First-principles data

[HSE] rosiaite (PbSb2O6): electron effective mass m* = 0.39 m_e
[DFT-LDA] BaZn2Si2O7 (Cmcm, #63), [100]–[001] shear strain: +4.5%: electron effective mass m* = 0.41 m_e